DFT results

* 4H-silicon carbide, complex of a native C interstitial and N in an interstitial position, 4H polytype, charge 0, spin 1/2, about C1 symmetry, nucleus: C with 2 C at 1.43 to 1.50 Å and 1 Si at 1.72 Å, part of the defect and with the most spin: PBEsol on HSE06 geometries (remark: this charge is never the stable one) A_iso(¹³C) 30.9 MHz, axial component b of the carbon-13 hyperfine tensor (A∥ = a + 2b) 40.7 MHz, ∫(ρ↑ − ρ↓) dV over the atom's Voronoi cell 0.406 electrons